DFT results

- Mo2CoB2 (space group Immm): r2SCAN, from the optical spectrum plasma frequency of the conduction electrons 4.25 eV
- HfSiS (space group P4/nmm): r2SCAN+rVV10, from the optical spectrum plasma frequency of the conduction electrons 2.88 eV
- NaBe2As2 (space group P-3m1): r2SCAN+rVV10, from the optical spectrum plasma frequency of the conduction electrons 4.14 eV
- Heusler ScPd2In (space group Fm-3m): r2SCAN, from the optical spectrum plasma frequency of the conduction electrons 5.90 eV
- Ti2CH2 (space group P-3m1): r2SCAN+rVV10, from the optical spectrum plasma frequency of the conduction electrons 3.85 eV
- IrAlSi (space group F-43m): r2SCAN, from the optical spectrum plasma frequency of the conduction electrons 7.52 eV
- RaNbO3 (space group Pm-3m): r2SCAN, from the optical spectrum plasma frequency of the conduction electrons 4.55 eV
- RbAuC4 (space group R-3m): r2SCAN+rVV10, from the optical spectrum plasma frequency of the conduction electrons 3.52 eV
- Li3Pd2Pt (space group P-6m2), wavelength: 633, thickness: 10: r2SCAN, from the optical spectrum plasma frequency of the conduction electrons 6.49 eV
- Li2ZnAl (space group Fm-3m): r2SCAN, from the optical spectrum plasma frequency of the conduction electrons 8.35 eV
- LiCaCd (space group Cmcm): r2SCAN, from the optical spectrum plasma frequency of the conduction electrons 4.53 eV
- MgPdAs (space group I4/mmm): r2SCAN, from the optical spectrum plasma frequency of the conduction electrons 4.32 eV
- CaGeN (space group P4/nmm): r2SCAN+rVV10, from the optical spectrum plasma frequency of the conduction electrons 5.63 eV
- LuInTe (space group P4/nmm): r2SCAN+rVV10, from the optical spectrum plasma frequency of the conduction electrons 4.90 eV
- PdTl2 (space group I4/mcm): r2SCAN, from the optical spectrum plasma frequency of the conduction electrons 5.10 eV
- Cs2Au (space group Cmcm): r2SCAN, from the optical spectrum plasma frequency of the conduction electrons 2.01 eV